compound & system & functional & remark & result \\
\hline
a free-standing (011) film of 8 cation layers cut from polar orthorhombic (Pca21) HfO2 & polar axis c, with 2 × (F⁻ added on the positive face and O replaced by F on the negative face) per 37 Å² cell & r2SCAN+rVV10 & not checked against measurements; it may have no barrier to the lower form; only metastable & mean bond length in cation layer 7 (counted from the polarization's positive face) 2.119 Å; mean bond length in cation layer 8 (counted from the polarization's positive face) 2.036 Å \\
freestanding (011)-oriented ZrO$_{2}$ thin film 8 cation layers thick, cut from the ferroelectric orthorhombic Pca2_1 phase & c as the polar axis, uptake of 3 H$_{2}$O per surface in a 38 Å² cell & r2SCAN+rVV10 & not checked against measurements & mean bond length in cation layer 7 (counted from the polarization's positive face) 2.135 Å; mean bond length in cation layer 8 (counted from the polarization's positive face) 2.129 Å \\
freestanding (011)-oriented Hf$_{0.5}$Zr$_{0.5}$O$_{2}$ thin film 7 cation layers thick, cut from the ferroelectric orthorhombic Pca2_1 phase & polarization along the c axis, alternating Hf/Zr layers, bare surfaces & r2SCAN+rVV10 & not checked against measurements; it may have no barrier to the lower form; only metastable & mean bond length in cation layer 7 (counted from the polarization's positive face) 2.083 Å \\